DFT results

r2SCAN predicts that S grain-boundary diffusion in the (10-13)[1-210] symmetric tilt GB of HCP Ru (remark: this method missed its lab check) has a segregation energy relative to the most stable site in bulk Ru (negative = favourable) of -1.38 eV.